DFT results

| formula | case | theory | remark | electric quadrupole interaction constant C_Q(⁶⁷Zn) [MHz] |
|---|---|---|---|---|
| glassy InGaZnO4 | Zn atom (bonded to 3 O; to 4 O without the defect; 2.60 Å from the defect) at an O vacancy (charge 0; the missing O was bonded to 1 Ga and 3 Zn; nearest metals Ga at 1.5 Å, Zn at 1.5 Å, Zn at 2.6 Å, Zn at 2.7 Å and Ga at 3.6 Å) | LAK on r²SCAN geometries | such values missed their lab check; a learned potential made the glass | 47.6 |